Simulation summary

triclinic Ga2CuGeO6 in P1, triclinic; DFT (r2SCAN); effective valence band density of states (300 K) 2.5e+20 cm^-3; splitting between the top valence band and the next same-spin band 1.02 eV; energy separation between the spin-up and spin-down valence-band maxima 0.50 eV
tetragonal InSr2Si2 in P4/mbm, tetragonal; DFT (r2SCAN); unsigned quadrupole coupling constant (QCC) of In 172 MHz; highest zero-field quadrupole resonance frequency of the In nuclei 28.6 MHz; electric field gradient Vzz at Si -4.57 ×10²¹ V/m²; electric field gradient asymmetry η at the silicon nucleus 0.73
RhPt3Zn in Cmcm; DFT (r2SCAN); average atomic basin volume of rhodium from Bader analysis 14.2 Å^3; average atomic basin volume of platinum from Bader analysis 16.3 Å^3; average atomic basin volume of zinc from Bader analysis 9.8 Å^3
tetragonal Pb2Pd in I4/mcm, tetragonal; DFT (r2SCAN); colour parameter L* 85; CIELAB a* (+ red, − green) 0.00; b* coordinate in CIELAB colour space 4; CIE 1976 a,b chroma 4
YHf2B6 in P6/mmm; DFT (r2SCAN); volume 10.6 Å³ per atom
tetragonal Bi3Sr7O2 in I4/mmm, tetragonal; r2SCAN+rVV10; D(EF) with spin-orbit interaction 0.32 per eV per atom
Fr2RbPdF6 in I4/mmm; r2SCAN shifted to the HSE06 gap; direct absorption onset at α = 1 μm⁻¹ 3.44 eV; calculated absorption onset relative to the band gap 0.51 eV; direct absorption onset at α = 10 μm⁻¹ 3.48 eV; α_dir(589 nm) 0.00 per μm; ideal solar cell efficiency for a 0.5 μm thick absorber with direct absorption only 0.6 %
tetragonal ZrMgLa2O in P4/mmm, tetragonal; DFT (r2SCAN); colour parameter L* 82; CIELAB a* (+ red, − green) -4; b* coordinate in CIELAB colour space 2; CIE 1976 a,b chroma 5
tetragonal BiCaO2At in I4mm, tetragonal; DFT (r2SCAN); mh (∥ ab) 0.42 m₀
HfRuAl5 in P4/mmm; DFT (r2SCAN); ⟨ε2^inter⟩ (800–2500 nm) 18
orthorhombic LiNO3·3H2O in Cmcm, orthorhombic; r2SCAN+rVV10; conduction-band density-of-states effective mass 3.4 m₀; NC (300 K) 1.6e+20 cm^-3; E_CB2 − E_CB1 0.22 eV; mh* 15 m₀; mdh* 12 m₀; effective valence band density of states (300 K) 1e+21 cm^-3
monoclinic HfFeKS3 in P21/m, monoclinic; DFT (r2SCAN); electric field gradient Vzz at K -1.29 ×10²¹ V/m²; electric field gradient asymmetry η at the potassium nucleus 0.37; unsigned quadrupole coupling constant (QCC) of K 1.88 MHz; highest zero-field quadrupole resonance frequency of the K nuclei 0.962 MHz; electric field gradient Vzz at Fe -8.56 ×10²¹ V/m²; electric field gradient asymmetry η at the iron nucleus 0.26
RhCu in R-3m; DFT (r2SCAN); electric field gradient Vzz at Rh -3.24 ×10²¹ V/m²; electric field gradient asymmetry η at the rhodium nucleus 0.00; electric field gradient Vzz at Cu -0.69 ×10²¹ V/m²; electric field gradient asymmetry η at the copper nucleus 0.00; unsigned quadrupole coupling constant (QCC) of Cu 3.70 MHz; highest zero-field quadrupole resonance frequency of the Cu nuclei 1.85 MHz
orthorhombic C4H2N2O4 in P212121, orthorhombic; r2SCAN+rVV10; conduction-band density-of-states effective mass 9.0 m₀; NC (300 K) 6.8e+20 cm^-3; E_CB2 − E_CB1 0.00 eV; mh* 5.0 m₀; mdh* 4.2 m₀; effective valence band density of states (300 K) 2.1e+20 cm^-3
orthorhombic FrHgCmSe3 in Cmcm, orthorhombic; r2SCAN+rVV10; average atomic basin volume of francium from Bader analysis 42.0 Å^3; average atomic basin volume of mercury from Bader analysis 24.2 Å^3; average Bader volume of Cm 20.4 Å^3; average atomic basin volume of selenium from Bader analysis 35.9 Å^3
cubic GaAuCuSc in F-43m, cubic; DFT (r2SCAN); DOS(EF) 0.34 per eV per atom